DFT results

Compound; Space group; Case; Functional; Result
VN; Fm-3m; at 10 GPa; revTPSS; "density of states within about 0.2 eV of the Fermi level 0.808 states/eV per atom; mean Fermi velocity 4.456 10⁵ m/s"
CoPt2Cu; No. 119; -; DFT-PBE; net magnetic moment 0.6 μB per atom